First-principles data

Ti2CuAl4 (R3m, rhombohedral) / EAM (force field) / shear modulus (Hill average) 25.58 GPa / Young's modulus (Hill average) 68.43 GPa / elastic constant C11 124.8 GPa / elastic constant C12 63.02 GPa / elastic constant C13 42.82 GPa / elastic constant C33 96.08 GPa
ZrPt4S5Se5 (Cm, monoclinic) / PET-OMat-S+D3(BJ) (machine-learned potential) (remark: doubtful: it relaxed to a cell whose proportions differ from the given one's by over 8%) / shear modulus (Hill average) 29.68 GPa / Young's modulus (Hill average) 74.77 GPa / Poisson's ratio (Hill average) 0.260
KMgCuSe2 (P2/c, monoclinic) / r²SCAN / shear modulus (Hill average) 8.96 GPa / Young's modulus (Hill average) 23.59 GPa / Poisson's ratio (Hill average) 0.317 / longitudinal speed of sound in a polycrystal 3.048 km/s / transverse speed of sound in a polycrystal 1.578 km/s / elastic Debye temperature 176.8 K
MgCdHg2Se4 (I-42m) / PET-OMat-S (machine-learned potential) / shear modulus (Hill average) 15.11 GPa / Young's modulus (Hill average) 40.61 GPa / elastic constant C11 55.25 GPa / elastic constant C12 37.88 GPa / elastic constant C13 37.56 GPa / elastic constant C33 54.23 GPa
RbNaMgO2 (C2/c, monoclinic) / SevenNet-l3i5 (machine-learned potential) / shear modulus (Hill average) 18.50 GPa / Young's modulus (Hill average) 49.14 GPa / Poisson's ratio (Hill average) 0.328 / longitudinal speed of sound in a polycrystal 4.676 km/s / transverse speed of sound in a polycrystal 2.366 km/s / elastic Debye temperature 309.8 K
Pb5GeSe6 (P-62m, hexagonal) / PBEsol / shear modulus (Hill average) 19.10 GPa / Young's modulus (Hill average) 50.97 GPa / highest zone-centre vibration of the computed cell 155.9 cm⁻¹ / Poisson's ratio (Hill average) 0.334 / longitudinal speed of sound in a polycrystal 3.094 km/s / transverse speed of sound in a polycrystal 1.544 km/s
ordered Pd5Zn0.75Cd0.25 (I4/mmm, tetragonal) / MACE-MPA-0 (machine-learned potential) / shear modulus (Hill average) 48.29 GPa / Young's modulus (Hill average) 130.3 GPa / highest zone-centre vibration of the computed cell 215.7 cm⁻¹ / energy of mixing from Pd5Zn and Pd5Cd in the P4/mmm structure 10.99 meV/atom / Poisson's ratio (Hill average) 0.349 / longitudinal speed of sound in a polycrystal 4.364 km/s
Zn2Si2PAs3 (C2, monoclinic) / PET-MAD-S 1.6+D3(BJ) (machine-learned potential) / shear modulus (Hill average) 47.47 GPa / Young's modulus (Hill average) 117.8 GPa / Poisson's ratio (Hill average) 0.241 / longitudinal speed of sound in a polycrystal 5.569 km/s / transverse speed of sound in a polycrystal 3.252 km/s / elastic Debye temperature 392.5 K
KBa2BiO5 (Immm, orthorhombic) / MACE-MPA-0 (machine-learned potential) / shear modulus (Hill average) 28.76 GPa / Young's modulus (Hill average) 75.27 GPa / Poisson's ratio (Hill average) 0.308 / longitudinal speed of sound in a polycrystal 4.308 km/s / transverse speed of sound in a polycrystal 2.267 km/s / elastic Debye temperature 278.6 K
CsRbBrI (P4/mmm, tetragonal) / PBEsol / shear modulus (Hill average) 5.32 GPa / Young's modulus (Hill average) 13.80 GPa / elastic constant C11 17.52 GPa / elastic constant C12 12.34 GPa
TaNb2Mn3 (P4/mmm, tetragonal) / PET-OMat-S (machine-learned potential) / shear modulus (Hill average) 94.28 GPa / Young's modulus (Hill average) 246.8 GPa / elastic constant C11 402.1 GPa / elastic constant C12 122.7 GPa / elastic constant C13 122.4 GPa / elastic constant C33 400.2 GPa
Ir4Pt2Al3Co3 (I4/mmm, tetragonal) / PET-OMat-S (machine-learned potential) / shear modulus (Hill average) 94.38 GPa / Young's modulus (Hill average) 246.7 GPa / highest zone-centre vibration of the computed cell 333.5 cm⁻¹ / energy of mixing from Ir2PtAl3 and Ir2PtCo3 in the P4/mmm structure 43.13 meV/atom / Poisson's ratio (Hill average) 0.307 / longitudinal speed of sound in a polycrystal 4.834 km/s